DFT results

crystal & system & functional & remark & segregation energy from the same sort of site in bulk NiSi (negative if bound) (most stable site) [eV] \\
\hline
aluminum substituted for silicon at the (101) twin boundary in MnP-structured NiSi & solute coverage 0.99 atoms/nm² & PBEsol & not checked against measurements; a lower structure may exist & -0.14 \\